Calculated properties

We ran HSE06 + one-dimensional multiphonon theory on an Al vacancy in AlAs (aluminum arsenide) (net spin 2 μB at charge -1 and 1 μB at charge -2) (remark: the spin is unsure; the carrier changes its orbital on the way; from an extrapolated curve; other routes probably dominate; such values missed their lab check badly, and real capture can be far faster) and found that its direct multiphonon capture cross-section at 300 K (hole capture at charge -2) is 1.6e-22 cm², its direct multiphonon capture cross-section at 450 K (hole capture at charge -2) is 1.3e-20 cm², its direct multiphonon capture coefficient at 300 K (hole capture at charge -2) is 1.9e-15 cm³/s and its activation energy of the capture cross-section near 300 K (hole capture at charge -2) is 0.27 eV.
When K on Ga's site in β-Ga2O3 (space group C2/m) (on the Ga site with 6 O neighbours at a mean 2.00 Å, net spin 1 μB at charge +1 and 0 μB at charge 0) is calculated with r2SCAN + one-dimensional multiphonon theory with HSE06 coupling (remark: the same atoms are lower as another defect; the host also self-traps holes; from an extrapolated curve; such values missed their lab check badly, and real capture can be far faster), the direct multiphonon capture cross-section at 300 K (hole capture at charge 0) is 8.1e-16 cm².
We ran HSE06 + one-dimensional multiphonon theory on substitutional Sb on the Hf site in HfZrO4 (HZO) (space group Pc, #7) (net spin 1 μB at charge -2 and 0 μB at charge -3, in a metastable form at charge -2) (remark: one charge is never the lowest (negative U); the same atoms are lower as another defect; such values missed their lab check badly, and real capture can be far faster) and found that its direct multiphonon capture cross-section at 300 K (electron capture at charge -2) is 7.9e-19 cm², its direct multiphonon capture cross-section at 150 K (electron capture at charge -2) is 9.1e-20 cm², its direct multiphonon capture cross-section at 450 K (electron capture at charge -2) is 2e-18 cm², its direct multiphonon capture coefficient at 300 K (electron capture at charge -2) is 6.9e-12 cm³/s and its activation energy of the capture cross-section near 300 K (electron capture at charge -2) is 0.07 eV.
When a complex of substitutional Au and the C interstitial in Si (silicon) (net spin 1 μB at charge 0 and 0 μB at charge -1) is calculated with HSE06 + one-dimensional multiphonon theory (remark: the spin is unsure; the same atoms are lower as another defect; may be a broken-symmetry spin state; from an extrapolated curve; other routes probably dominate; such values missed their lab check badly, and real capture can be far faster), the direct multiphonon capture cross-section at 300 K (electron capture at charge 0) is 1.7e-22 cm², the direct multiphonon capture cross-section at 450 K (electron capture at charge 0) is 4.8e-21 cm², the direct multiphonon capture coefficient at 300 K (electron capture at charge 0) is 3.6e-15 cm³/s and the activation energy of the capture cross-section near 300 K (electron capture at charge 0) is 0.21 eV.
When an O vacancy in C-type scandium(III) oxide (net spin 0 μB at charge 0 and 1 μB at charge -1) is calculated with DD-r2SCAN + one-dimensional multiphonon theory with HSE06 coupling (remark: such values missed their lab check badly, and real capture can be far faster), the direct multiphonon capture cross-section at 300 K (electron capture at charge 0) is 3.8e-14 cm².
We ran DD-r2SCAN + one-dimensional multiphonon theory with HSE06 coupling on Co on Hf's site in HfSiO4 (space group I41/amd) (net spin 4 μB at charge -1 and 3 μB at charge -2) (remark: a real capture probably passes through an excited state; from an extrapolated curve; other routes probably dominate; depends on where the coupling is taken; such values missed their lab check badly, and real capture can be far faster) and found that its direct multiphonon capture cross-section at 300 K (hole capture at charge -2) is 5.2e-22 cm².
When substitutional Sb on the Zn site in ZnO (zinc(II) oxide) (net spin 1 μB at charge +2 and 0 μB at charge +1) is calculated with HISS + one-dimensional multiphonon theory with HSE06 coupling (remark: one charge is never the lowest (negative U); near or past the s-wave limit, so it only shows fast capture; such values missed their lab check badly, and real capture can be far faster), the direct multiphonon capture cross-section at 300 K (electron capture at charge +2) is 1.5e-13 cm².
We ran r2SCAN + one-dimensional multiphonon theory with HSE06 coupling on a complex of substitutional O on the As site and the H interstitial in GaAs (gallium(III) arsenide) (net spin 1 μB at charge +1 and 0 μB at charge 0, in a metastable form at charge 0) (remark: one charge is never the lowest (negative U); it has rearranged away from the named sites; one vibration describes it poorly; other routes probably dominate; such values missed their lab check badly, and real capture can be far faster) and found that its direct multiphonon capture cross-section at 300 K (electron capture at charge +1) is 2.5e-15 cm².
When substitutional N on the O site in rutile germanium oxide (net spin 0 μB at charge +5 and 1 μB at charge +4, in a metastable form at charge +4) is calculated with r2SCAN + one-dimensional multiphonon theory with HSE06 coupling (remark: it has rearranged away from the named sites; the same atoms are lower as another defect; an unsure charge correction; from an extrapolated curve; near or past the s-wave limit, so it only shows fast capture; such values missed their lab check badly, and real capture can be far faster), the direct multiphonon capture cross-section at 300 K (electron capture at charge +5) is 1.3e-11 cm².
We ran DD-r2SCAN + one-dimensional multiphonon theory with HSE06 coupling on substitutional N on the O site in monoclinic zirconium oxide (on the O site with 3 Zr neighbours at a mean 2.09 Å, net spin 1 μB at charge +2 and 0 μB at charge +1, in a metastable form at charge +1) (remark: it has rearranged away from the named sites; one charge is never the lowest (negative U); the host also self-traps holes; from an extrapolated curve; such values missed their lab check badly, and real capture can be far faster) and found that its direct multiphonon capture cross-section at 300 K (hole capture at charge +1) is 4.2e-21 cm².
We ran HISS + one-dimensional multiphonon theory with HSE06 coupling on As on Si's site next to Zr on Si's site in alpha-quartz SiO2 (space group P3221) (net spin 1 μB at charge 0 and 0 μB at charge -1) (remark: one charge is never the lowest (negative U); from an extrapolated curve; other routes probably dominate; such values missed their lab check badly, and real capture can be far faster) and found that its direct multiphonon capture cross-section at 300 K (hole capture at charge -1) is 3.7e-22 cm².
We ran DD-r2SCAN + one-dimensional multiphonon theory with HSE06 coupling on a complex of substitutional Be on the Ga site and a N vacancy in GaN (gallium(III) nitride) (net spin 0 μB at charge +2 and 1 μB at charge +1) (remark: one charge is never the lowest (negative U); such values missed their lab check badly, and real capture can be far faster) and found that its direct multiphonon capture cross-section at 300 K (hole capture at charge +1) is 2.1e-18 cm².
When a complex of substitutional B on the Al site and a N vacancy in AlN (aluminum nitride) (net spin 0 μB at charge +1 and 1 μB at charge 0) is calculated with DD-r2SCAN + one-dimensional multiphonon theory with HSE06 coupling (remark: other routes probably dominate; such values missed their lab check badly, and real capture can be far faster), the direct multiphonon capture cross-section at 300 K (electron capture at charge +1) is 1.2e-17 cm².
When a complex of substitutional Mg on the Al site and the H interstitial in α-aluminium oxide (net spin 2 μB at charge +2 and 1 μB at charge +1) is calculated with r2SCAN + one-dimensional multiphonon theory with HSE06 coupling (remark: it has rearranged away from the named sites; one charge is never the lowest (negative U); one charge would lose its carrier to a band; such values missed their lab check badly, and real capture can be far faster), the direct multiphonon capture cross-section at 300 K (hole capture at charge +1) is 6.1e-22 cm².
We ran HSE06 + one-dimensional multiphonon theory on a vacancy of Y in cubic Y2O3 (space group Ia-3) (on the Y site with 6 O neighbours at a mean 2.28 Å, net spin 2 μB at charge +1 and 1 μB at charge 0) (remark: the carrier moves to other atoms on the way, and a lower barrier may exist; the host also self-traps holes; such values missed their lab check badly, and real capture can be far faster) and found that its direct multiphonon capture cross-section at 300 K (hole capture at charge 0) is 1.1e-14 cm², its direct multiphonon capture cross-section at 150 K (hole capture at charge 0) is 1.7e-14 cm², its direct multiphonon capture cross-section at 450 K (hole capture at charge 0) is 8.4e-15 cm², its direct multiphonon capture coefficient at 300 K (hole capture at charge 0) is 7.7e-08 cm³/s and its activation energy of the capture cross-section near 300 K (hole capture at charge 0) is -0.02 eV.
We ran HSE06 + one-dimensional multiphonon theory on substitutional Ti on the Al site in rhombohedral perovskite lanthanum aluminum oxide (net spin 0 μB at charge +1 and 1 μB at charge 0) (remark: from an extrapolated curve; other routes probably dominate; depends on where the coupling is taken; such values missed their lab check badly, and real capture can be far faster) and found that its direct multiphonon capture cross-section at 300 K (electron capture at charge +1) is 1.3e-16 cm², its direct multiphonon capture cross-section at 150 K (electron capture at charge +1) is 2.1e-16 cm², its direct multiphonon capture cross-section at 450 K (electron capture at charge +1) is 1e-16 cm², its direct multiphonon capture coefficient at 300 K (electron capture at charge +1) is 2e-09 cm³/s and its activation energy of the capture cross-section near 300 K (electron capture at charge +1) is -0.02 eV.
When Mg on Si's site next to Si on C's site in 4H-SiC (space group P63mc) (on the hexagonal site of Si and the quasi-cubic site of C, net spin 1 μB at charge +1 and 0 μB at charge 0, in a metastable form at charge 0) is calculated with r2SCAN + one-dimensional multiphonon theory with HSE06 coupling (remark: it has rearranged away from the named sites; one charge is never the lowest (negative U); other routes probably dominate; such values missed their lab check badly, and real capture can be far faster), the direct multiphonon capture cross-section at 300 K (electron capture at charge +1) is 2.8e-22 cm².
When substitutional Mg on the In site in c-indium sesquioxide (on the In site with 6 O neighbours at a mean 2.19 Å, net spin 1 μB at charge 0 and 0 μB at charge -1, in a metastable form at charge -1) is calculated with r2SCAN + one-dimensional multiphonon theory with HSE06 coupling (remark: the same atoms are lower as another defect; such values missed their lab check badly, and real capture can be far faster), the direct multiphonon capture cross-section at 300 K (electron capture at charge 0) is 2.6e-18 cm².
We ran DD-r2SCAN + one-dimensional multiphonon theory with HSE06 coupling on a complex of substitutional N on the O site and substitutional N on the O site in monoclinic hafnium dioxide (space group P2_1/c, #14) (on the O site with 4 Hf neighbours at a mean 2.20 Å and the O site with 4 Hf neighbours at a mean 2.20 Å, net spin 1 μB at charge -1 and 0 μB at charge -2, in a metastable form at charge -2) (remark: one charge is never the lowest (negative U); the pair isn't bound at some charges; the host also self-traps holes; from an extrapolated curve; other routes probably dominate; depends on where the coupling is taken; such values missed their lab check badly, and real capture can be far faster) and found that its direct multiphonon capture cross-section at 300 K (hole capture at charge -2) is 3e-22 cm².
When a P-on-Ga antisite in GaP (gallium(III) phosphide) (net spin 0 μB at charge +2 and 1 μB at charge +1) is calculated with DD-r2SCAN + one-dimensional multiphonon theory with HSE06 coupling (remark: such values missed their lab check badly, and real capture can be far faster), the direct multiphonon capture cross-section at 300 K (hole capture at charge +1) is 1.9e-18 cm².
We ran HISS + one-dimensional multiphonon theory with HSE06 coupling on an In-on-P antisite in InP (indium(III) phosphide) (net spin 2 μB at charge 0 and 1 μB at charge -1) (remark: from an extrapolated curve; other routes probably dominate; such values missed their lab check badly, and real capture can be far faster) and found that its direct multiphonon capture cross-section at 300 K (electron capture at charge 0) is 7.1e-20 cm² and its direct multiphonon capture cross-section at 300 K (hole capture at charge -1) is 3.2e-24 cm².
We ran DD-r2SCAN + one-dimensional multiphonon theory with HSE06 coupling on substitutional Co on the Mg site in MgO (magnesia) (net spin 3 μB at charge 0 and 2 μB at charge -1) (remark: other routes probably dominate; such values missed their lab check badly, and real capture can be far faster) and found that its direct multiphonon capture cross-section at 300 K (electron capture at charge 0) is 1.1e-20 cm².
When a Zr vacancy in zircon-type ZrSiO4 (net spin 1 μB at charge -3 and 0 μB at charge -4) is calculated with HSE06 + one-dimensional multiphonon theory (remark: one charge is never the lowest (negative U); the carrier changes its orbital on the way; from an extrapolated curve; near or past the s-wave limit, so it only shows fast capture; such values missed their lab check badly, and real capture can be far faster), the direct multiphonon capture cross-section at 300 K (hole capture at charge -4) is 6e-13 cm², the direct multiphonon capture cross-section at 150 K (hole capture at charge -4) is 1e-12 cm², the direct multiphonon capture cross-section at 450 K (hole capture at charge -4) is 4.6e-13 cm², the direct multiphonon capture coefficient at 300 K (hole capture at charge -4) is 3.6e-06 cm³/s and the activation energy of the capture cross-section near 300 K (hole capture at charge -4) is -0.02 eV.
When O on N's site next to interstitial H in β-Si3N4 (space group P63/m) (on the N site with 3 Si neighbours at a mean 1.74 Å, net spin 1 μB at charge -1 and 0 μB at charge -2, in a metastable form at charge -1) is calculated with HSE06 + one-dimensional multiphonon theory (remark: one charge is never the lowest (negative U); it has rearranged away from the named sites; the pair isn't bound at some charges; one vibration describes it poorly; such values missed their lab check badly, and real capture can be far faster), the direct multiphonon capture cross-section at 300 K (electron capture at charge -1) is 1.5e-16 cm², the direct multiphonon capture cross-section at 150 K (electron capture at charge -1) is 2.3e-17 cm², the direct multiphonon capture cross-section at 450 K (electron capture at charge -1) is 3.3e-16 cm², the direct multiphonon capture coefficient at 300 K (electron capture at charge -1) is 2e-09 cm³/s and the activation energy of the capture cross-section near 300 K (electron capture at charge -1) is 0.06 eV.